r2SCAN+rVV10 with HSE06 band edges gives Cmc21 Ge2ON2(110) on Cmcm Ta3N5(110) a valence offset (film less substrate) of -1.11 eV and a conduction offset (film less substrate) of 1.12 eV. r2SCAN+rVV10 with HSE06 band edges predicts that the cubic ZnS (100)/pyroxene-type BiGaO3 (001) interface has a valence offset (film less substrate) of 0.295 eV and a conduction offset (film less substrate) of 0.758 eV. r2SCAN+rVV10 with HSE06 band edges gives the Ruddlesden-Popper Ca3Ti2O7 (100)/tetragonal InGaP2 (001) [zincblende (100)] interface a valence offset (film less substrate) of -2.68 eV and a conduction offset (film less substrate) of -0.426 eV. r2SCAN+rVV10 with HSE06 band edges gives the cubic SrF2 (111)/hexagonal WS2 (0001) interface a valence offset (film less substrate) of -3.63 eV and a conduction offset (film less substrate) of 3.93 eV. r2SCAN+rVV10 with HSE06 band edges gives the cubic BaS (100)/orthorhombic BaGeO3 (001) interface a valence offset (film less substrate) of 2.34 eV and a conduction offset (film less substrate) of -0.0995 eV. r2SCAN+rVV10 with HSE06 band edges predicts that the cubic Y2O3 (110)/chalcopyrite CuBS2 (101) interface has a valence offset (film less substrate) of -1.98 eV and a conduction offset (film less substrate) of 0.960 eV. r2SCAN+rVV10 with HSE06 band edges gives Fm-3m BaSe(100) on P21/c ZrO2(11-1) a valence offset (film less substrate) of 2.32 eV and a conduction offset (film less substrate) of -0.219 eV. r2SCAN+rVV10 with HSE06 band edges gives the rock-salt CdO (100)/hexagonal ZnO (10-10) interface a valence offset (film less substrate) of -0.0243 eV and a conduction offset (film less substrate) of -1.67 eV. r2SCAN+rVV10 with HSE06 band edges gives the tetragonal CuInS2 (110)/perovskite YScO3 (100) interface a valence offset (film less substrate) of 2.61 eV and a conduction offset (film less substrate) of -2.51 eV. r2SCAN+rVV10 with HSE06 band edges gives the tetragonal ZrO2 (100)/hexagonal AlN (11-20) interface a valence offset (film less substrate) of -1.68 eV and a conduction offset (film less substrate) of -1.63 eV. r2SCAN+rVV10 with HSE06 band edges gives the rock-salt MgO (100)/trigonal La2O2Se (0001) interface a valence offset (film less substrate) of -1.40 eV and a conduction offset (film less substrate) of 2.04 eV. r2SCAN+rVV10 with HSE06 band edges gives the cubic GaSb (110)/orthorhombic BaPdS2 (110) interface a valence offset (film less substrate) of 0.885 eV and a conduction offset (film less substrate) of 0.297 eV. r2SCAN+rVV10 with HSE06 band edges gives Fm-3m SrO(100) on R3c BiAlO3(11-20) a valence offset (film less substrate) of 0.162 eV and a conduction offset (film less substrate) of 1.26 eV. r2SCAN+rVV10 with HSE06 band edges predicts that the cubic SrF2 (111)/cubic CuI (111)A interface, lattice match 2 has a valence offset (film less substrate) of -5.12 eV and a conduction offset (film less substrate) of 1.39 eV. r2SCAN+rVV10 with HSE06 band edges predicts that the cubic RbCaF3 (100)/trigonal B2O3 (01-11) interface has a valence offset (film less substrate) of -0.368 eV and a conduction offset (film less substrate) of -0.165 eV. r2SCAN+rVV10 with HSE06 band edges predicts that P4/nmm LaOBr(001) on R-3m GaGeTe(0001) has a valence offset (film less substrate) of -3.11 eV and a conduction offset (film less substrate) of 1.11 eV. r2SCAN+rVV10 with HSE06 band edges gives the cubic NaBr (100)/cubic CuI (100) interface a valence offset (film less substrate) of -2.57 eV and a conduction offset (film less substrate) of 0.211 eV. r2SCAN+rVV10 with HSE06 band edges predicts that F-43m ZnSe(110) on Pnma CuSbS2(001) has a valence offset (film less substrate) of -0.663 eV and a conduction offset (film less substrate) of 0.0390 eV. r2SCAN+rVV10 with HSE06 band edges predicts that the thortveitite-type In2Si2O7 (110)/cubic Si (111) interface has a valence offset (film less substrate) of -3.74 eV and a conduction offset (film less substrate) of -0.0808 eV. r2SCAN+rVV10 with HSE06 band edges gives Fm-3m ThO2(110) on F-43m AlP(110) a valence offset (film less substrate) of -3.05 eV and a conduction offset (film less substrate) of 0.715 eV. r2SCAN+rVV10 with HSE06 band edges gives the cubic LaAlO3 (110)/cubic PbSe (110) interface a valence offset (film less substrate) of -2.56 eV and a conduction offset (film less substrate) of 1.99 eV. r2SCAN+rVV10 with HSE06 band edges gives the trigonal MgO2H2 (0001)/scheelite-type CaZnF4 (101) interface a valence offset (film less substrate) of 1.59 eV and a conduction offset (film less substrate) of 0.311 eV. r2SCAN+rVV10 with HSE06 band edges gives the cubic SrTe (100)/4H SiC (11-20) interface a valence offset (film less substrate) of 0.953 eV and a conduction offset (film less substrate) of 0.00897 eV. r2SCAN+rVV10 with HSE06 band edges gives the zinc-blende ZnTe (111)B/rhombohedral Al2O3 (0001) interface, lattice match 2 a valence offset (film less substrate) of 2.52 eV and a conduction offset (film less substrate) of -3.64 eV. r2SCAN+rVV10 with HSE06 band edges predicts that the tetragonal MgF2 (110)/tetragonal SnO2 (100) interface has a valence offset (film less substrate) of -1.87 eV and a conduction offset (film less substrate) of 4.90 eV. r2SCAN+rVV10 with HSE06 band edges gives the cubic Ge (111)/monoclinic SrAl4O7 (110) interface a valence offset (film less substrate) of 3.93 eV and a conduction offset (film less substrate) of -0.990 eV. r2SCAN+rVV10 with HSE06 band edges predicts that the cubic CuI (100)/cubic Si (100) interface has a valence offset (film less substrate) of -0.180 eV and a conduction offset (film less substrate) of 1.26 eV. r2SCAN+rVV10 with HSE06 band edges gives the cubic KCl (100)/orthorhombic CsS (101) interface, lattice match 2 a valence offset (film less substrate) of -2.60 eV and a conduction offset (film less substrate) of 1.29 eV. r2SCAN+rVV10 with HSE06 band edges gives the tetragonal MgF2 (110)/cubic C (110) interface, lattice match 3 a valence offset (film less substrate) of -4.41 eV. r2SCAN+rVV10 with HSE06 band edges predicts that the antifluorite K2S (111)/orthorhombic CsS (010) interface has a valence offset (film less substrate) of -0.167 eV and a conduction offset (film less substrate) of 0.485 eV. r2SCAN+rVV10 with HSE06 band edges predicts that the tetragonal SnO2 (110)/cubic BaSe (100) interface has a valence offset (film less substrate) of -2.82 eV and a conduction offset (film less substrate) of -2.63 eV. r2SCAN+rVV10 with HSE06 band edges predicts that the orthorhombic AlGaN2 (100) [wurtzite (11-20)]/orthorhombic RbO (011) interface has a valence offset (film less substrate) of -2.01 eV and a conduction offset (film less substrate) of -1.12 eV.